Computed values

DD-RSH-CAM run on 2H-MoTe2 (space group P63/mmc), interstitial Au finished: closest gold–tellurium distance, charge state +1 = 2.54 Å, closest gold–tellurium distance, charge state 0 = 2.82 Å, closest gold–tellurium distance, charge state -1 = 2.82 Å